DFT (r2SCAN) predicts that the arsenic-carbon pair (As_Si–C_i) in 4H-SiC (P6_3mc) (in its lowest form at each charge) (remark: not checked against measurements) has an acceptor ionization energy (-1/0) of 1.74 eV, a ∂(ε(0/-1) − E_VBM)/∂P of 4 meV/GPa and a pressure derivative of the (0/-1) level depth below the conduction-band minimum of -1 meV/GPa.
HSE06-D3(BJ)//r²SCAN+rVV10 gives the reaction Hf(acac)3* + F* + Sn(acac)2(g) → Hf(acac)4* + SnF(acac)(g) at a top Hf atom (originally bonded to 6 F) on HfOF2 (amorphous) (1.39 nm² cell) (remark: not checked against measurements; a state may be metastable; crowded by its periodic images; one site of one small amorphous model) an energy of reaction for ligand uptake of 0.54 eV.
HSE06-D3(BJ)//r²SCAN+rVV10 gives the reaction O-Ti(OiPr)3* + H2O → O-Ti(OH)(OiPr)2* + iPrOH (co-reactant's ligand exchange; following O-H* + Ti(OiPr)4 → O-Ti(OiPr)3* + iPrOH; the grafted Ti is bonded to two O of the surface) on monoclinic ZrO2(-111) hydroxylated to 4.5 bridging OH/nm² (1.33 nm² cell) a theoretical electronic gap of the thin slab model with its surface states prior to the reaction step of 5.37 eV, a highest occupied orbital energy E_HOMO of the unreacted slab (vacuum level at zero) of -6.80 eV, a slab LUMO energy relative to vacuum before the reaction step of -1.43 eV, a theoretical energy gap of the thin slab including surface states at the reaction's saddle point of 4.79 eV, a theoretical E_gap (thin slab, incl. surface states, after reaction, any gas product removed) of 5.39 eV and an E_HOMO − E_vac of the slab after the reaction step with any gaseous product removed of -6.94 eV.
HSE06 on r²SCAN geometries gives a Zn atom (bonded to 4 O at 1.94 to 2.02 Å) in amorphous phase of In-Ga-Zn-O with 3:1:1 cation stoichiometry (defect-free, quenched sample 5) (remark: such values missed their lab check; a learned potential made the glass) a nuclear quadrupole coupling constant C_Q of ⁶⁷Zn of 24.3 MHz.
harmonic transition-state theory on r²SCAN+rVV10//rev-vdW-DF2 predicts that the surface reaction Si2H6* + I* ⟶ SiH3SiH2* + HI* over Si-terminated NbSi2(10-12) with 5.2 nm⁻² of preadsorbed I (1.53 nm² cell) (remark: the same calculation in rev-vdW-DF2 missed its lab check on clean surfaces' barriers; the layer rearranges into a higher form than its reference, and a lower one may exist; the barrier may be too high, as the path starts above the reactants' lowest state) has a log10(k_rev/s⁻¹) at 300 °C, per site at unit coverages of -12.5.
B2GP-PLYP-D3(BJ)//ωB97X-D3(BJ) gives the gas-phase dissociative electron attachment e⁻ + TaO(OH)(OtBu)2 → TaO(OH)(OtBu) + OtBu⁻ (remark: not checked against measurements) a thermochemical threshold at 0 K of 3.51 eV.
rev-vdW-DF2 predicts that an ordered monolayer of the phosphonic acid C6H7O3P (R-PO(OH)2 → RPO3* + H2, R = phenyl) on adsorbate-free NiAl(110) (remark: not checked against measurements; a small difference, which magnifies errors; at one density or more, the molecules pull a cation off the surface, and may etch it) has an energy change per molecule added on taking the packing density from 3.46 to 4.33 per nm² (negative if energy is released) of -0.3 eV.
PBEsol on HSE06 geometries gives Be on Ga's site next to Be on Ga's site in wurtzite GaN (P63mc) (charge -1, spin 1/2, about Cs symmetry, nucleus: Be with 4 N at 1.77 to 1.83 Å, part of the defect, 1.77 Å from the atom with the most spin) an isotropic hyperfine coupling constant for ⁹Be of 3.23 MHz, an axial hyperfine constant (A∥ − a_iso)/2 of the ⁹Be nucleus of -0.86 MHz, an e²qQ/h (⁹Be) of 0.26 MHz and a spin density integrated over the atom's Voronoi cell of -0.003 electrons.